Computed values

NiSi2 growth by thermal ALD from nickel N,N'-dimethylacetamidinate, Ni(Me-amd)2, and then SiH3N(CH3)2 on silicon-terminated NiSi2(111) (doses: 10 Pa for 2 s then 100 Pa for 10 s, with 5 s purges, Me-amd: N,N'-dimethylacetamidinate) was studied in a mean-field microkinetic model on optB88-vdW//rev-vdW-DF2 (worse than guessing on published processes) (remark: this model missed its lab check; growth from the precursor alone may be false; the precursor already loosens a ligand as it lands; the model has no sink for the precursor's carbon, so any that stays limits growth; saturation is unsure, as dense layers rebuild the surface; no growth of NiSi2, with solid Si3N4 favoured; that may be false, as this functional puts deposition too far uphill; not yet steady), where its net Ni loading per cycle at T = 100 °C equals 0.019 atoms/nm² and its net Si loading per cycle at T = 100 °C equals 0.037 atoms/nm².